Simulation summary

crystal	space group	system	theory	remark	result
m-hafnium dioxide	-	S–Ti complex (S$_{O}$–Ti$_{Hf}$), charge +2, on the O site with 3 Hf at 2.04 to 2.14 Å, atom: Ti with 6 O at 1.94 to 2.19 Å and 1 S at 2.33 Å, part of the defect	HSE06 ΔSCF on r2SCAN geometries	such values missed their lab check, which had only other elements	core-level Ti 2p binding-energy shift (relative to Ti on Hf's site at charge 0) -0.22 eV
metal-insulator-metal stack (amorphous Al$_2$O$_3$, TiN(001) electrodes, O excess of 5.2 atoms/nm²)	-	Ti atom (bonded to 5 N at 2.05 to 2.16 Å; 2.2 Å from the defect's centre; 4.3 Å into the electrode from the electrode's other outer plane) at an N vacancy (4.3 Å into the electrode from the electrode's outer plane) in a stack	LAK ΔSCF on r2SCAN geometries	atoms' shifts narrowly missed their lab check; one small model of the interface; the stack has a lower, rebuilt form	core-level Ti 2p binding-energy shift (relative to the same atom without the defect) -0.30 eV
Ti$_3$AlC(001)/m-HfO$_2$(001)/Ti$_3$AlC(001) stack	-	Ti atom (bonded to 1 O at 2.15 Å, 1 C at 2.15 Å, 1 B at 2.23 Å and 2 Al at 2.78 to 2.88 Å; bonded to the added B; in the electrode's outer plane) at interstitial B (0.6 Å outside the electrode's outer plane) in a stack	r2SCAN ΔSCF	atoms' shifts narrowly missed their lab check; one small model of the interface; the stack's own moments are left out	core-level Ti 2p binding-energy shift (relative to the same atom without the defect) -0.02 eV
rutile (titania)	-	vanadium incorporated on the Ti sublattice, charge +1, atom: Ti with 6 O at 1.88 to 2.13 Å, 3.5 Å from the defect	HSE06 ΔSCF on r2SCAN geometries	such values missed their lab check, which had only other elements	core-level Ti 2p binding-energy shift (relative to the perfect crystal) -0.08 eV
orthorhombic-phase Hf$_{0.5}$Zr$_{0.5}$O$_2$ with TiN(111) top and bottom electrodes	-	Ti atom (bonded to 4 N at 2.07 to 2.15 Å and 1 O at 2.14 Å; bonded to the added N; in the electrode's outer plane that the polarization points towards) at interstitial N (1.4 Å outside the electrode's outer plane that the polarization points towards) in a stack	LAK ΔSCF on r2SCAN geometries	atoms' shifts narrowly missed their lab check; one small model of the interface; the stack's own moments are left out	core-level Ti 2p binding-energy shift (relative to the same atom without the defect) 0.26 eV
2H-MoS2	P63/mmc	Ti on Mo's site next to a vacancy of S, 2H polytype, at the measured lattice, charge -2, atom: Ti with 5 S at 2.37 to 2.39 Å, part of the defect	r2SCAN ΔSCF	such values missed their lab check, which had only other elements	core-level Ti 2p binding-energy shift (relative to Ti on Mo's site at charge -2) 0.07 eV; initial-state part of the Ti 2p shift (relative to Ti on Mo's site at charge -2) 0.14 eV; final-state (screening) part of the Ti 2p shift (relative to Ti on Mo's site at charge -2) -0.07 eV